Relaxed structures from a DFT study of these cases:
- a 2-atom Bi cluster on hydroxylated monoclinic HfO2(-111), with 2.3 terminal OH and 2.3 bridging OH per nm²
- a single Bi adatom on hydroxylated monoclinic HfO2(-111), with 2.3 terminal OH and 2.3 bridging OH per nm²
- a 3-atom Bi cluster on hydroxylated monoclinic HfO2(-111), with 2.3 terminal OH and 2.3 bridging OH per nm²
- a 4-atom Bi cluster on hydroxylated monoclinic HfO2(-111), with 2.3 terminal OH and 2.3 bridging OH per nm²
- a 5-atom Bi cluster on hydroxylated monoclinic HfO2(-111), with 2.3 terminal OH and 2.3 bridging OH per nm²
- a 6-atom Bi cluster on hydroxylated monoclinic HfO2(-111), with 2.3 terminal OH and 2.3 bridging OH per nm²

They can include metastable forms and reference structures, such as a clean host or a free molecule. Learned potentials proposed many of the starting structures, and made any amorphous part.

A slab (BiH12Hf36O78, net moment 1 μB), relaxed in r2SCAN+rVV10 with the first 45 atoms held:
127
Lattice="11.8704 0 0 -4.9449 11.0328 0 0 0 29.8" pbc="T T F"
H 5.752 0.768 2.002
H 0.146 4.445 2.002
H 6.412 8.123 2.002
O 6.536 0.736 2.554
O 0.931 4.414 2.554
O 7.197 8.091 2.554
H 7.313 2.318 2.788
H 1.708 5.995 2.788
H -3.897 9.673 2.788
O 7.826 3.063 3.194
O 2.221 6.74 3.194
O -3.384 10.418 3.194
O 10.59 0.437 3.717
O 4.985 4.115 3.717
O -0.62 7.792 3.717
O 4.18 0.523 3.891
O -1.425 4.201 3.891
O 4.84 7.878 3.891
O 1.743 1.993 4.308
Hf 9.5 2.306 4.263
O 8.008 5.67 4.308
Hf 3.895 5.984 4.263
O 2.403 9.348 4.308
Hf -1.71 9.662 4.263
Hf 6.26 0.164 4.484
O 8.253 0.694 4.527
Hf 3.756 2.563 4.467
Hf 0.655 3.842 4.484
O 2.648 4.372 4.527
Hf -1.849 6.241 4.467
Hf 6.92 7.519 4.484
O -2.957 8.05 4.527
Hf 4.416 9.918 4.467
Hf 0.508 0.409 4.787
Hf 6.773 4.087 4.787
Hf 1.168 7.764 4.787
O 5.818 2.115 5.187
O 0.212 5.793 5.187
O 6.478 9.47 5.187
O -0.556 2.245 5.378
O 5.71 5.923 5.378
O 0.105 9.6 5.378
O 8.502 3.201 5.728
O 2.897 6.879 5.728
O -2.708 10.556 5.728
O 3.704 2.767 6.436
O -1.912 6.429 6.436
O 4.357 10.121 6.435
O 6.615 0.156 6.793
O 1.004 3.825 6.787
O 7.267 7.501 6.781
O 0.203 0.296 6.943
O 6.467 3.972 6.937
O 0.863 7.648 6.939
Hf 5.493 1.984 7.301
Hf -0.116 5.654 7.296
Hf 6.148 9.334 7.294
Hf 5.985 5.953 7.537
Hf 0.391 9.633 7.545
O 4.228 0.412 7.625
Hf -0.268 2.275 7.573
O -1.376 4.088 7.645
O 4.879 7.764 7.627
O 9.624 1.686 7.683
O 4.01 5.357 7.668
O -1.586 9.035 7.662
Hf -2.697 10.847 7.749
Hf 8.522 3.496 7.755
Hf 2.9 7.164 7.754
Hf 8.36 0.117 7.991
Hf 2.749 3.788 7.987
Hf -2.852 7.474 7.975
O 1.786 1.796 8.338
O 8.017 5.473 8.347
O 2.429 9.147 8.345
O 7.249 1.969 8.52
O 1.616 5.619 8.517
O -3.976 9.303 8.498
O 4.545 3.01 8.846
O -1.051 6.697 8.842
O 5.202 10.358 8.837
O -0.272 2.476 9.607
O 5.958 6.185 9.579
O 0.372 9.868 9.578
O 3.174 7.192 9.924
O -2.407 10.866 9.914
O 8.821 3.588 9.982
O 2.413 3.646 10.089
O -3.185 7.327 10.063
O 3.06 10.992 10.081
Hf 1.468 1.657 10.5
Hf 7.676 5.375 10.489
Hf 2.125 9.038 10.503
O 5.603 1.386 10.724
O 6.247 8.712 10.71
Hf 7.597 1.93 10.813
Hf 4.483 3.205 10.811
O -0.08 5.074 10.798
Hf 1.952 5.585 10.817
Hf -1.103 6.941 10.801
Hf -3.636 9.271 10.8
Hf 5.148 10.543 10.8
O 0.239 0.057 11.01
O 6.489 3.771 10.999
Hf 4.973 7.141 11.043
O 0.891 7.447 11.005
Hf -0.599 10.831 11.034
Hf -1.265 3.422 11.13
O 9.66 1.5 11.331
O 4.032 5.239 11.405
O -1.559 8.929 11.407
O 3.277 1.646 11.569
O 3.915 9 11.578
O -2.428 5.503 11.685
O 0.49 2.653 12.084
O 6.646 6.382 12.101
O 1.069 10.061 12.097
H 0.963 3.386 12.543
H 7.167 7.132 12.499
H 1.589 10.798 12.508
O 7.302 1.334 12.73
O 1.691 5.027 12.749
O 7.943 8.65 12.716
H 8.086 1.351 13.287
H 2.485 5.01 13.29
H -3.161 8.603 13.293
Bi 9.548 4.648 13.753

A slab (BiH12Hf36O78, net moment 1 μB), relaxed in r2SCAN+rVV10 with the first 45 atoms held:
127
Lattice="11.8704 0 0 -4.9449 11.0328 0 0 0 29.8" pbc="T T F"
H 5.752 0.768 2.002
H 0.146 4.445 2.002
H 6.412 8.123 2.002
O 6.536 0.736 2.554
O 0.931 4.414 2.554
O 7.197 8.091 2.554
H 7.313 2.318 2.788
H 1.708 5.995 2.788
H -3.897 9.673 2.788
O 7.826 3.063 3.194
O 2.221 6.74 3.194
O -3.384 10.418 3.194
O 10.59 0.437 3.717
O 4.985 4.115 3.717
O -0.62 7.792 3.717
O 4.18 0.523 3.891
O -1.425 4.201 3.891
O 4.84 7.878 3.891
O 1.743 1.993 4.308
Hf 9.5 2.306 4.263
O 8.008 5.67 4.308
Hf 3.895 5.984 4.263
O 2.403 9.348 4.308
Hf -1.71 9.662 4.263
Hf 6.26 0.164 4.484
O 8.253 0.694 4.527
Hf 3.756 2.563 4.467
Hf 0.655 3.842 4.484
O 2.648 4.372 4.527
Hf -1.849 6.241 4.467
Hf 6.92 7.519 4.484
O -2.957 8.05 4.527
Hf 4.416 9.918 4.467
Hf 0.508 0.409 4.787
Hf 6.773 4.087 4.787
Hf 1.168 7.764 4.787
O 5.818 2.115 5.187
O 0.212 5.793 5.187
O 6.478 9.47 5.187
O -0.556 2.245 5.378
O 5.71 5.923 5.378
O 0.105 9.6 5.378
O 8.502 3.201 5.728
O 2.897 6.879 5.728
O -2.708 10.556 5.728
O 3.7 2.773 6.432
O -1.907 6.453 6.441
O 4.366 10.125 6.433
O 6.612 0.15 6.78
O 1.004 3.834 6.798
O 7.282 7.503 6.801
O 0.207 0.296 6.943
O 6.468 3.978 6.94
O 0.867 7.654 6.944
Hf 5.492 1.977 7.294
Hf -0.137 5.672 7.322
Hf 6.163 9.332 7.298
Hf -0.27 2.281 7.546
Hf 6 5.96 7.546
Hf 0.391 9.635 7.545
O 4.221 0.415 7.6
O -1.387 4.085 7.612
O 4.887 7.772 7.601
O 9.625 1.681 7.678
O 4.015 5.361 7.677
Hf 2.914 7.184 7.739
O -1.58 9.035 7.696
Hf 8.508 3.492 7.753
Hf -2.696 10.844 7.751
Hf 8.362 0.119 7.979
Hf 2.756 3.789 7.976
Hf -2.825 7.455 8.029
O 1.77 1.796 8.348
O 2.432 9.161 8.344
O 8.024 5.471 8.365
O 7.228 1.946 8.499
O 1.637 5.635 8.52
O -3.967 9.301 8.521
O 5.207 10.356 8.85
O 4.54 2.999 8.85
O -1.07 6.639 8.892
O -0.272 2.548 9.58
O 5.963 6.214 9.581
O 0.394 9.941 9.568
O 8.788 3.502 9.909
O 3.225 7.22 9.896
O -2.41 10.9 9.919
O 2.415 3.663 10.089
O -3.189 7.33 10.131
O 3.091 11.027 10.083
Hf 1.47 1.68 10.496
Hf 7.722 5.354 10.507
Hf 2.132 9.06 10.492
Hf 1.987 5.643 10.704
O 5.588 1.407 10.756
Hf 7.582 1.93 10.81
Hf 4.485 3.216 10.812
O 0.016 5.062 10.814
O 6.248 8.752 10.754
Hf -3.623 9.289 10.807
Hf 5.15 10.576 10.812
O 0.912 7.473 10.878
O 0.238 0.1 10.995
Hf -1.277 3.475 11.037
O 6.49 3.777 11.007
Hf -1.128 6.897 10.963
Hf 5.005 7.161 11.045
Hf -0.604 10.834 11.036
O 9.665 1.576 11.412
O 3.991 5.255 11.427
O -1.558 8.964 11.401
O 9.488 5.277 11.549
O 3.253 1.677 11.579
O 3.917 9.024 11.573
O 0.404 2.678 12.119
O 6.664 6.386 12.107
O 1.074 10.064 12.094
H 7.185 7.13 12.508
H 1.59 10.802 12.51
H 0.912 3.356 12.59
O 7.308 1.342 12.736
O 7.966 8.691 12.735
O 1.694 5.411 12.826
H 8.091 1.312 13.29
H 2.505 5.38 13.345
H -3.111 8.65 13.275
Bi 0.032 6.488 13.929

A slab (BiH12Hf36O78, net moment 1 μB), relaxed in r2SCAN+rVV10 with the first 45 atoms held:
127
Lattice="11.8704 0 0 -4.9449 11.0328 0 0 0 29.8" pbc="T T F"
H 5.752 0.768 2.002
H 0.146 4.445 2.002
H 6.412 8.123 2.002
O 6.536 0.736 2.554
O 0.931 4.414 2.554
O 7.197 8.091 2.554
H 7.313 2.318 2.788
H 1.708 5.995 2.788
H -3.897 9.673 2.788
O 7.826 3.063 3.194
O 2.221 6.74 3.194
O -3.384 10.418 3.194
O 10.59 0.437 3.717
O 4.985 4.115 3.717
O -0.62 7.792 3.717
O 4.18 0.523 3.891
O -1.425 4.201 3.891
O 4.84 7.878 3.891
O 1.743 1.993 4.308
Hf 9.5 2.306 4.263
O 8.008 5.67 4.308
Hf 3.895 5.984 4.263
O 2.403 9.348 4.308
Hf -1.71 9.662 4.263
Hf 6.26 0.164 4.484
O 8.253 0.694 4.527
Hf 3.756 2.563 4.467
Hf 0.655 3.842 4.484
O 2.648 4.372 4.527
Hf -1.849 6.241 4.467
Hf 6.92 7.519 4.484
O -2.957 8.05 4.527
Hf 4.416 9.918 4.467
Hf 0.508 0.409 4.787
Hf 6.773 4.087 4.787
Hf 1.168 7.764 4.787
O 5.818 2.115 5.187
O 0.212 5.793 5.187
O 6.478 9.47 5.187
O -0.556 2.245 5.378
O 5.71 5.923 5.378
O 0.105 9.6 5.378
O 8.502 3.201 5.728
O 2.897 6.879 5.728
O -2.708 10.556 5.728
O 3.699 2.766 6.431
O -1.91 6.446 6.433
O 4.367 10.128 6.436
O 6.612 0.145 6.798
O 1.008 3.826 6.782
O 7.278 7.512 6.794
O 0.208 0.295 6.943
O 6.468 3.976 6.935
O 0.861 7.66 6.944
Hf 5.494 1.977 7.294
Hf -0.112 5.653 7.29
Hf 6.15 9.334 7.292
Hf -0.267 2.277 7.546
Hf 5.995 5.955 7.544
O 4.223 0.414 7.613
O -1.382 4.085 7.604
O 4.886 7.769 7.602
Hf 0.385 9.635 7.591
O 9.631 1.668 7.689
Hf 8.513 3.484 7.75
O 4.026 5.365 7.683
O -1.598 9.036 7.69
Hf 2.902 7.182 7.751
Hf -2.688 10.862 7.75
Hf 8.355 0.111 7.992
Hf 2.757 3.805 7.975
Hf -2.848 7.464 7.986
O 1.772 1.802 8.348
O 8.029 5.458 8.346
O 2.437 9.155 8.353
O 7.233 1.95 8.505
O 1.629 5.64 8.49
O -3.977 9.316 8.538
O 4.555 3.007 8.836
O -1.072 6.66 8.838
O 5.211 10.314 8.865
O -0.276 2.548 9.572
O 6.001 6.259 9.58
O 0.373 9.879 9.614
O 8.814 3.514 9.92
O 3.207 7.201 9.918
O -2.383 10.91 9.939
O 2.431 3.694 10.057
O -3.221 7.313 10.083
O 3.093 11.026 10.086
Hf 1.476 1.705 10.504
Hf 7.752 5.345 10.491
Hf 2.102 9.044 10.509
O 0.002 5.05 10.74
Hf -3.575 9.309 10.73
O 5.595 1.413 10.803
Hf 7.589 1.923 10.818
Hf 4.502 3.244 10.794
Hf 1.987 5.61 10.808
Hf -1.109 6.864 10.798
Hf 5.158 10.574 10.817
O 6.311 8.762 10.938
O 0.249 0.109 10.961
Hf -1.253 3.461 11.044
O 6.516 3.782 10.977
Hf 4.999 7.153 11.039
O 0.904 7.434 11.01
Hf -0.627 10.882 11.16
O -1.565 8.838 11.272
O 9.676 1.559 11.416
O 4.07 5.273 11.422
O 3.259 1.759 11.532
O -2.346 5.326 11.576
O 3.93 9.017 11.557
O 0.421 2.706 12.105
O 6.678 6.326 12.125
O 1.148 10.07 12.093
H 0.941 3.456 12.504
H 1.649 10.803 12.527
H 7.233 6.949 12.612
O 1.711 4.991 12.727
O 7.341 1.374 12.76
O -3.62 9.103 12.861
H 8.147 1.347 13.283
H 2.498 4.949 13.277
H 7.438 9.357 13.312
Bi -1.868 10.11 13.945

A slab (BiH12Hf36O78, net moment 1 μB), relaxed in PBEsol with the first 45 atoms held:
127
Lattice="11.8704 0 0 -4.9449 11.0328 0 0 0 29.8" pbc="T T F"
H 5.752 0.768 2.002
H 0.146 4.445 2.002
H 6.412 8.123 2.002
O 6.536 0.736 2.554
O 0.931 4.414 2.554
O 7.197 8.091 2.554
H 7.313 2.318 2.788
H 1.708 5.995 2.788
H -3.897 9.673 2.788
O 7.826 3.063 3.194
O 2.221 6.74 3.194
O -3.384 10.418 3.194
O 10.59 0.437 3.717
O 4.985 4.115 3.717
O -0.62 7.792 3.717
O 4.18 0.523 3.891
O -1.425 4.201 3.891
O 4.84 7.878 3.891
O 1.743 1.993 4.308
Hf 9.5 2.306 4.263
O 8.008 5.67 4.308
Hf 3.895 5.984 4.263
O 2.403 9.348 4.308
Hf -1.71 9.662 4.263
Hf 6.26 0.164 4.484
O 8.253 0.694 4.527
Hf 3.756 2.563 4.467
Hf 0.655 3.842 4.484
O 2.648 4.372 4.527
Hf -1.849 6.241 4.467
Hf 6.92 7.519 4.484
O -2.957 8.05 4.527
Hf 4.416 9.918 4.467
Hf 0.508 0.409 4.787
Hf 6.773 4.087 4.787
Hf 1.168 7.764 4.787
O 5.818 2.115 5.187
O 0.212 5.793 5.187
O 6.478 9.47 5.187
O -0.556 2.245 5.378
O 5.71 5.923 5.378
O 0.105 9.6 5.378
O 8.502 3.201 5.728
O 2.897 6.879 5.728
O -2.708 10.556 5.728
O 3.702 2.778 6.432
O -1.906 6.456 6.44
O 4.367 10.129 6.432
O 6.614 0.154 6.78
O 1.006 3.837 6.799
O 7.284 7.507 6.802
O 0.211 0.297 6.94
O 6.471 3.979 6.937
O 0.871 7.656 6.941
Hf 5.491 1.973 7.286
Hf -0.139 5.668 7.315
Hf 6.163 9.329 7.29
Hf -0.266 2.285 7.545
Hf 6.004 5.965 7.544
Hf 0.396 9.639 7.544
O 4.217 0.416 7.59
O -1.391 4.085 7.603
O 4.883 7.773 7.59
O 9.628 1.685 7.684
O 4.018 5.365 7.685
Hf 2.91 7.187 7.741
O -1.577 9.039 7.7
Hf 8.504 3.494 7.754
Hf -2.7 10.845 7.752
Hf 8.365 0.125 7.981
Hf 2.759 3.796 7.979
Hf -2.82 7.461 8.031
O 2.426 9.165 8.346
O 1.766 1.798 8.35
O 8.019 5.473 8.367
O 7.227 1.947 8.501
O 1.636 5.637 8.518
O -3.968 9.302 8.524
O 4.541 2.995 8.845
O 5.21 10.352 8.843
O -1.066 6.638 8.885
O -0.273 2.558 9.578
O 5.962 6.23 9.577
O 0.391 9.955 9.565
O 8.788 3.506 9.91
O 3.224 7.223 9.896
O -2.408 10.9 9.919
O 8.042 0 10.075
O 2.42 3.667 10.085
O -3.182 7.335 10.124
Hf 1.469 1.681 10.496
Hf 7.718 5.36 10.51
Hf 2.129 9.066 10.495
Hf 1.992 5.65 10.694
O 5.591 1.419 10.769
Hf 7.587 1.937 10.799
Hf 4.483 3.216 10.806
O 0.018 5.069 10.808
O 6.252 8.765 10.765
Hf -3.617 9.294 10.798
Hf 5.149 10.576 10.804
O 0.913 7.479 10.893
O 0.24 0.103 11.004
Hf -1.272 3.479 11.04
O 6.49 3.781 11.014
Hf -1.128 6.896 10.956
Hf 5.011 7.165 11.049
Hf -0.596 10.836 11.042
O 9.664 1.582 11.417
O 3.988 5.261 11.434
O -1.558 8.967 11.413
O 9.49 5.284 11.541
O 3.255 1.682 11.57
O 3.921 9.032 11.562
O 0.416 2.694 12.11
O 6.675 6.407 12.094
O 1.088 10.087 12.083
H 0.925 3.416 12.543
H 7.213 7.192 12.473
H 1.62 10.868 12.474
O 7.312 1.268 12.711
O 7.97 8.612 12.711
O 1.681 5.332 12.805
H 8.124 1.208 13.24
H -3.077 8.533 13.221
H 2.511 5.318 13.316
Bi 0.022 6.407 13.906

A slab (BiH12Hf36O78, net moment 1 μB), relaxed in rev-vdW-DF2 with the first 45 atoms held:
127
Lattice="11.8704 0 0 -4.9449 11.0328 0 0 0 29.8" pbc="T T F"
H 5.752 0.768 2.002
H 0.146 4.445 2.002
H 6.412 8.123 2.002
O 6.536 0.736 2.554
O 0.931 4.414 2.554
O 7.197 8.091 2.554
H 7.313 2.318 2.788
H 1.708 5.995 2.788
H -3.897 9.673 2.788
O 7.826 3.063 3.194
O 2.221 6.74 3.194
O -3.384 10.418 3.194
O 10.59 0.437 3.717
O 4.985 4.115 3.717
O -0.62 7.792 3.717
O 4.18 0.523 3.891
O -1.425 4.201 3.891
O 4.84 7.878 3.891
O 1.743 1.993 4.308
Hf 9.5 2.306 4.263
O 8.008 5.67 4.308
Hf 3.895 5.984 4.263
O 2.403 9.348 4.308
Hf -1.71 9.662 4.263
Hf 6.26 0.164 4.484
O 8.253 0.694 4.527
Hf 3.756 2.563 4.467
Hf 0.655 3.842 4.484
O 2.648 4.372 4.527
Hf -1.849 6.241 4.467
Hf 6.92 7.519 4.484
O -2.957 8.05 4.527
Hf 4.416 9.918 4.467
Hf 0.508 0.409 4.787
Hf 6.773 4.087 4.787
Hf 1.168 7.764 4.787
O 5.818 2.115 5.187
O 0.212 5.793 5.187
O 6.478 9.47 5.187
O -0.556 2.245 5.378
O 5.71 5.923 5.378
O 0.105 9.6 5.378
O 8.502 3.201 5.728
O 2.897 6.879 5.728
O -2.708 10.556 5.728
O 3.695 2.771 6.447
O 4.361 10.123 6.449
O -1.913 6.452 6.456
O 6.619 0.15 6.795
O 1.01 3.835 6.813
O 7.289 7.503 6.817
O 0.206 0.293 6.959
O 6.468 3.975 6.956
O 0.867 7.651 6.96
Hf 5.492 1.975 7.308
Hf -0.139 5.67 7.338
Hf 6.163 9.33 7.313
O 4.216 0.413 7.623
Hf -0.266 2.282 7.572
O -1.392 4.083 7.634
Hf 6.003 5.961 7.572
O 4.882 7.77 7.625
Hf 0.395 9.635 7.571
O 9.627 1.676 7.694
O 4.016 5.356 7.692
O -1.578 9.029 7.713
Hf 8.501 3.484 7.772
Hf 2.908 7.177 7.758
Hf -2.703 10.836 7.77
Hf 8.362 0.114 8.014
Hf 2.756 3.785 8.01
Hf -2.824 7.45 8.066
O 1.77 1.792 8.381
O 8.024 5.466 8.398
O 2.431 9.157 8.377
O 7.222 1.939 8.537
O 1.631 5.629 8.557
O -3.973 9.294 8.56
O 4.546 2.993 8.888
O -1.064 6.63 8.933
O 5.213 10.35 8.887
O -0.281 2.541 9.622
O 5.953 6.207 9.622
O 0.382 9.931 9.609
O 8.793 3.494 9.948
O 3.23 7.213 9.934
O -2.405 10.89 9.957
O 2.414 3.654 10.137
O 3.09 11.02 10.131
O -3.19 7.322 10.182
Hf 1.47 1.669 10.543
Hf 2.13 9.051 10.54
Hf 7.72 5.344 10.555
O 5.591 1.398 10.809
Hf 1.989 5.638 10.76
O 6.251 8.741 10.805
Hf 7.586 1.925 10.873
Hf 4.483 3.203 10.862
O 0.019 5.052 10.875
O 0.908 7.468 10.946
Hf -3.621 9.283 10.869
Hf 5.148 10.562 10.863
Hf -1.132 6.884 11.019
O 0.236 0.094 11.063
Hf -1.277 3.462 11.103
O 6.488 3.771 11.077
Hf 5.004 7.147 11.11
Hf -0.604 10.822 11.1
O 9.664 1.565 11.485
O 3.987 5.244 11.501
O -1.559 8.954 11.476
O 3.249 1.667 11.649
O 9.48 5.263 11.621
O 3.913 9.012 11.642
O 0.41 2.663 12.186
O 6.669 6.375 12.172
O 1.078 10.051 12.16
H 7.195 7.132 12.579
H 1.599 10.803 12.58
H 0.922 3.349 12.663
O 7.3 1.322 12.808
O 7.955 8.675 12.807
O 1.696 5.383 12.895
H 8.089 1.292 13.373
H 2.513 5.36 13.423
H -3.117 8.633 13.357
Bi 0.024 6.472 14.005

A slab (Bi2H12Hf36O78), relaxed in r2SCAN+rVV10 with the first 45 atoms held:
128
Lattice="11.8704 0 0 -4.9449 11.0328 0 0 0 29.8" pbc="T T F"
H 5.752 0.768 2.002
H 0.146 4.445 2.002
H 6.412 8.123 2.002
O 6.536 0.736 2.554
O 0.931 4.414 2.554
O 7.197 8.091 2.554
H 7.313 2.318 2.788
H 1.708 5.995 2.788
H -3.897 9.673 2.788
O 7.826 3.063 3.194
O 2.221 6.74 3.194
O -3.384 10.418 3.194
O 10.59 0.437 3.717
O 4.985 4.115 3.717
O -0.62 7.792 3.717
O 4.18 0.523 3.891
O -1.425 4.201 3.891
O 4.84 7.878 3.891
O 1.743 1.993 4.308
Hf 9.5 2.306 4.263
O 8.008 5.67 4.308
Hf 3.895 5.984 4.263
O 2.403 9.348 4.308
Hf -1.71 9.662 4.263
Hf 6.26 0.164 4.484
O 8.253 0.694 4.527
Hf 3.756 2.563 4.467
Hf 0.655 3.842 4.484
O 2.648 4.372 4.527
Hf -1.849 6.241 4.467
Hf 6.92 7.519 4.484
O -2.957 8.05 4.527
Hf 4.416 9.918 4.467
Hf 0.508 0.409 4.787
Hf 6.773 4.087 4.787
Hf 1.168 7.764 4.787
O 5.818 2.115 5.187
O 0.212 5.793 5.187
O 6.478 9.47 5.187
O -0.556 2.245 5.378
O 5.71 5.923 5.378
O 0.105 9.6 5.378
O 8.502 3.201 5.728
O 2.897 6.879 5.728
O -2.708 10.556 5.728
O 3.699 2.765 6.441
O -1.902 6.448 6.432
O 4.363 10.125 6.432
O 6.606 0.155 6.798
O 1.011 3.826 6.792
O 7.273 7.507 6.784
O 0.202 0.297 6.938
O 6.471 3.973 6.944
O 0.866 7.652 6.946
Hf 5.476 1.989 7.315
Hf -0.107 5.657 7.296
Hf 6.154 9.335 7.295
Hf -0.275 2.28 7.534
Hf 5.995 5.956 7.543
O 4.224 0.41 7.63
O -1.381 4.092 7.607
O 4.886 7.769 7.607
Hf 0.389 9.636 7.571
O 9.615 1.681 7.668
Hf 8.516 3.5 7.743
O 4.023 5.356 7.681
Hf 2.91 7.169 7.749
O -1.585 9.037 7.682
Hf -2.693 10.846 7.756
Hf 8.359 0.108 7.977
Hf 2.769 3.787 8.008
Hf -2.849 7.471 7.981
O 8.036 5.477 8.342
O 2.437 9.153 8.339
O 1.749 1.793 8.351
O 7.234 1.952 8.523
O 1.637 5.624 8.509
O -3.971 9.309 8.504
O -1.061 6.678 8.843
O 5.202 10.357 8.846
O 4.543 2.987 8.884
O -0.315 2.524 9.573
O 5.993 6.237 9.568
O 0.388 9.872 9.609
O 8.811 3.529 9.904
O 3.199 7.207 9.913
O -2.407 10.888 9.941
O 2.417 3.653 10.1
O -3.186 7.332 10.078
O 3.079 11.012 10.085
Hf 1.417 1.679 10.476
Hf 7.737 5.377 10.491
Hf 2.131 9.022 10.492
Hf 7.578 1.941 10.731
O -0.02 5.055 10.732
O 6.256 8.753 10.736
O 5.582 1.394 10.811
Hf 1.975 5.601 10.803
Hf -1.115 6.887 10.806
Hf -3.617 9.281 10.805
Hf 5.146 10.563 10.809
Hf 4.488 3.248 10.902
O 6.512 3.785 10.906
O 0.223 0.093 11.002
Hf -1.275 3.477 11.044
Hf 5.006 7.159 11.032
O 0.902 7.428 10.994
Hf -0.61 10.818 11.12
O 9.606 1.569 11.419
O 4.051 5.274 11.391
O -1.549 8.892 11.374
O 3.176 1.675 11.574
O -2.349 5.335 11.574
O 3.93 9.018 11.571
O 0.388 2.702 12.095
O 6.68 6.385 12.093
O 1.131 9.991 12.092
H 0.913 3.45 12.492
H 7.198 7.124 12.506
O 1.7 4.975 12.72
O 7.968 8.704 12.732
H 1.584 10.635 12.655
O 7.327 1.635 12.821
H 8.165 1.599 13.296
H 2.481 4.894 13.275
H -3.118 8.702 13.287
Bi 3.482 1.086 13.914
Bi 5.673 2.787 14.061

A slab (Bi2H12Hf36O78), relaxed in r2SCAN+rVV10 with the first 45 atoms held:
128
Lattice="11.8704 0 0 -4.9449 11.0328 0 0 0 29.8" pbc="T T F"
H 5.752 0.768 2.002
H 0.146 4.445 2.002
H 6.412 8.123 2.002
O 6.536 0.736 2.554
O 0.931 4.414 2.554
O 7.197 8.091 2.554
H 7.313 2.318 2.788
H 1.708 5.995 2.788
H -3.897 9.673 2.788
O 7.826 3.063 3.194
O 2.221 6.74 3.194
O -3.384 10.418 3.194
O 10.59 0.437 3.717
O 4.985 4.115 3.717
O -0.62 7.792 3.717
O 4.18 0.523 3.891
O -1.425 4.201 3.891
O 4.84 7.878 3.891
O 1.743 1.993 4.308
Hf 9.5 2.306 4.263
O 8.008 5.67 4.308
Hf 3.895 5.984 4.263
O 2.403 9.348 4.308
Hf -1.71 9.662 4.263
Hf 6.26 0.164 4.484
O 8.253 0.694 4.527
Hf 3.756 2.563 4.467
Hf 0.655 3.842 4.484
O 2.648 4.372 4.527
Hf -1.849 6.241 4.467
Hf 6.92 7.519 4.484
O -2.957 8.05 4.527
Hf 4.416 9.918 4.467
Hf 0.508 0.409 4.787
Hf 6.773 4.087 4.787
Hf 1.168 7.764 4.787
O 5.818 2.115 5.187
O 0.212 5.793 5.187
O 6.478 9.47 5.187
O -0.556 2.245 5.378
O 5.71 5.923 5.378
O 0.105 9.6 5.378
O 8.502 3.201 5.728
O 2.897 6.879 5.728
O -2.708 10.556 5.728
O 3.7 2.771 6.437
O -1.903 6.447 6.435
O 4.36 10.124 6.434
O 6.61 0.15 6.789
O 1.008 3.826 6.791
O 7.271 7.504 6.785
O 0.206 0.298 6.941
O 6.471 3.976 6.943
O 0.867 7.653 6.942
Hf 5.486 1.984 7.303
Hf -0.112 5.658 7.298
Hf 6.151 9.335 7.297
Hf -0.27 2.278 7.547
Hf 5.995 5.955 7.546
Hf 0.39 9.633 7.547
O 4.225 0.413 7.623
O -1.379 4.092 7.619
O 4.885 7.769 7.619
O 9.622 1.682 7.677
Hf 8.515 3.497 7.75
O 4.02 5.359 7.684
O -1.586 9.037 7.676
Hf 2.908 7.172 7.753
Hf -2.698 10.849 7.753
Hf 8.359 0.114 7.985
Hf 2.758 3.79 7.997
Hf -2.85 7.472 7.985
O 1.765 1.795 8.358
O 8.035 5.476 8.351
O 2.428 9.152 8.355
O 7.238 1.951 8.509
O 1.635 5.627 8.508
O -3.975 9.303 8.501
O -1.058 6.683 8.85
O 5.204 10.36 8.849
O 4.543 2.996 8.861
O -0.285 2.535 9.579
O 5.991 6.222 9.575
O 0.384 9.894 9.579
O 8.805 3.53 9.919
O 3.191 7.211 9.924
O -2.417 10.873 9.919
O 2.422 3.654 10.1
O -3.177 7.337 10.086
O 3.082 11.013 10.089
Hf 1.46 1.68 10.511
Hf 7.737 5.369 10.505
Hf 2.128 9.04 10.512
O -0.015 5.072 10.739
O 6.25 8.752 10.737
O 5.593 1.394 10.756
Hf 7.588 1.934 10.784
Hf 4.48 3.21 10.844
Hf 1.98 5.607 10.81
Hf -1.113 6.893 10.814
Hf -3.627 9.281 10.808
Hf 5.15 10.57 10.814
O 0.236 0.094 11.008
Hf -1.262 3.473 11.042
O 6.511 3.777 10.972
Hf 5.003 7.152 11.036
O 0.9 7.453 11.007
Hf -0.607 10.824 11.037
O 9.647 1.573 11.406
O 4.054 5.26 11.387
O -1.551 8.928 11.408
O 3.247 1.64 11.565
O -2.343 5.343 11.574
O 3.922 9.023 11.576
O 0.41 2.712 12.103
O 6.678 6.388 12.095
O 1.074 10.071 12.107
H 0.927 3.455 12.51
H 7.191 7.126 12.515
H 1.585 10.811 12.516
O 1.7 5.02 12.734
O 7.963 8.695 12.734
O 7.304 1.413 12.755
H 8.099 1.388 13.296
H 2.472 4.992 13.306
H -3.126 8.665 13.292
Bi 5.427 3.297 14.102
Bi 6.522 4.45 16.205
